Calculations on monoclinic manganese tellurite (P2_1/c) with DFT (PBEsol) (remark: not the ground state) yield an energy of formation of -1.18 eV per atom.
Calculations on vacancy-ordered double perovskite Rb2MoBr6 with r2SCAN meta-GGA yield an energy of formation of -1.46 eV per atom.
Calculations on orthorhombic In4GaPAs4 (Imm2) with r2SCAN meta-GGA yield an energy of formation of -0.39 eV per atom.
Calculations on orthorhombic Ta6W5Mo (Immm) with MACE-MPA-0 (machine-learned potential) yield an energy of formation of -0.12 eV per atom.
Calculations on LaAuCdAs2 (P3m1) with rSCAN (remark: doubtful: it includes the strain energy of another functional's geometry) yield an energy of formation of -0.82 eV per atom.
Calculations on hexagonal Gd3Ag3Si2Ge (P-62m) with r2SCAN meta-GGA yield an energy of formation of -0.61 eV per atom.
With OFR2, we obtain for rhombohedral Au6Ga (R-3) (remark: doubtful: it includes the strain energy of another functional's geometry) an energy of formation of -0.02 eV per atom.
With RPA@r2SCAN, we obtain for rhombohedral niobium diboride (R-3m) an energy of formation of -0.67 eV per atom. Measurements on NbB2 (P6/mmm) find a formation enthalpy of -59 kcal/mol (298 K).
Calculations on orthorhombic Sc4SbS3 (Pmm2) with HSE06 hybrid DFT yield an energy of formation of -1.71 eV per atom.
Calculations on tetragonal La5Ga2Sn (I4/mcm) with SCAN+rVV10 (remark: doubtful: it includes the strain energy of another functional's geometry) yield an energy of formation of -0.66 eV per atom.
Calculations on tetragonal SmCoGe (P4/nmm) with DFT (PBEsol) yield an energy of formation of -0.59 eV per atom.
Calculations on orthorhombic Ba2PbBi2 (Ibam) with HSE06 hybrid DFT (remark: doubtful: it includes the strain energy of another functional's geometry) yield an energy of formation of -0.75 eV per atom.
Calculations on orthorhombic hafnium diantimonide (Pnma) with LAK (remark: doubtful: it includes the strain energy of another functional's geometry) yield an energy of formation of -0.28 eV per atom.
Calculations on orthorhombic Sr2LiAgIn4Sn2 (Amm2) with TM (remark: doubtful: it includes the strain energy of another functional's geometry) yield an energy of formation of -0.41 eV per atom.
Calculations on SnGeSi10 (P3m1) with MS0 yield an energy of formation of 0.08 eV per atom.
With PET-OMat-S (machine-learned potential), we obtain for rhombohedral Ba4AgAu2Bi (R-3m) an energy of formation of -0.65 eV per atom.